Computed values

formula & symmetry & case & method & remark & result \\
\hline
HfSiO4 & I41/amd & P on Si's site next to a vacancy of Hf, charge 0, spin 1/2, about C1 symmetry, nucleus: O with 1 Si at 1.63 Å and 2 Hf at 2.10 to 2.33 Å, 2.76 Å from the atom with the most spin & DD-PBE0 on HSE06 geometries & this charge is never the stable one; the sign means little, as η is near 1 & quadrupole coupling eQVzz/h of ¹⁷O 2.89 MHz \\
scandium trialuminide & Pm$\bar{3}$m, cubic & randomly placed Hf atoms on Sc sites, 12.0 defects per 100 lattice sites, i.e. 48% of the Sc sublattice & LDA on PBEsol geometries & - & density of states at the Fermi level 0.31 states/(eV atom) \\
the first transition state in the aqueous cleavage of the Ga-N bond of GaF2(H2O)-NHGa(OH)2(H2O) (a cluster model of GaN) by HF & - & 3 further explicit waters, etchant at 1 mol/L, a path on which the metal first binds the new group; at this point: Ga-F forms and H transfer & B3LYP-D4/C-PCM & - & Ga-N distance (bond to the leaving group) 1.959 Å; magnitude of the imaginary frequency 111 cm-1; Ga-F distance (forming bond) 2.696 Å; angle between the forming bond and the bond to the leaving group 77 degrees \\
an O vacancy with 2 N in place of 2 O beside it near the interface of amorphous SiO2 on amorphous InGaZnO4 (model 2) & - & 0.5 Å into the amorphous InGaZnO4 from interface 2 & HISS & one site in one model; involves a charge at which two N have bonded as N2 or its anion; the defect moves or rebonds away from this site; an unsure charge correction; the same calculation in HSE06 missed its lab check & transition level above valence band of amorphous InGaZnO4 (+6/+5) 1.73 eV \\
aluminum nitride & - & Al-site vanadium, most stable geometry for each charge state & DFT-r2SCAN & not checked against measurements & lowest principal value of the elastic dipole (positive if it expands the crystal) (charge 0) 2.7 eV; middle principal value of the elastic dipole (positive if it expands the crystal) (charge 0) 5.8 eV; highest principal value of the elastic dipole (positive if it expands the crystal) (charge 0) 5.8 eV \\
HCOOH* → COOH* + H* on Mo(321) precovered with 3.6 N(CH$_3$)$_2$/nm² & - & simulation cell of 1.11 nm² in the surface plane & RPBE//rev-vdW-DF2 & - & activation barrier from the adsorbed reactant 0.07 eV; reverse activation barrier from the separately adsorbed products 1.03 eV; energy of the transition state less that on the clean surface, both relative to the gas 0.57 eV \\
SiO2 on GaN(1-100) & - & O vacancy (charge +2; 4.3 Å into the amorphous SiO2 from the interface; nearest its centre are O at 2.3 Å, O at 2.6 Å and O at 2.6 Å) in a stack & PBEsol on HSE06 geometries & atoms' shifts narrowly missed their lab check; one small model of the interface & initial-state O 1s binding-energy shift caused by the defect (one atom 2.9 Å from the defect's centre) 1.63 eV; initial-state O 1s binding-energy shift caused by the defect (one atom 3.0 Å from the defect's centre, the lower in value of 2 sorts there) 1.21 eV; initial-state O 1s binding-energy shift caused by the defect (one atom 3.0 Å from the defect's centre, the higher in value of 2 sorts there) 1.44 eV; initial-state Si 2p binding-energy shift caused by the defect (one atom 3.1 Å from the defect's centre) 1.64 eV; initial-state O 1s binding-energy shift caused by the defect (one atom 3.1 Å from the defect's centre, the lower in value of 2 sorts there) 0.82 eV; initial-state O 1s binding-energy shift caused by the defect (one atom 3.1 Å from the defect's centre, the higher in value of 2 sorts there) 1.03 eV \\
diamond-structure Ge (Fd-3m) in which V replaces 0.781% of the atoms (N_V = 3.4×10²⁰ cm⁻³) & - & periodic charge-neutral doping, pristine r2SCAN lattice constants, SOC not included, using the L-valley conduction band edge & TASK on r²SCAN geometries & not checked against measurements & shift on doping of the lowest level into which the conduction band edge splits (majority spin) 0.026 eV; spectral weight of the lowest level into which the conduction band edge splits (majority spin) 72 %; shift on doping of the second-lowest level into which the conduction band edge splits (majority spin) 0.117 eV; spectral weight of the second-lowest level into which the conduction band edge splits (majority spin) 17 % \\